Computed values

Compound & Space group & Method & Result \\
\hline
Co9Ni7H4 & Cmmm & DFT (r2SCAN) & density 8.55 g/cm³; formation energy ΔEcp relative to the most competing phases 30 meV per atom; cohesive energy Ec 4.21 eV atom⁻¹; DOS at the Fermi level 0.66 per eV per atom \\
Ge3As2 & P-3m1 & DFT (r2SCAN) & density 4.94 g/cm³; formation energy ΔEcp relative to the most competing phases 37 meV per atom; cohesive energy Ec 3.49 eV atom⁻¹ \\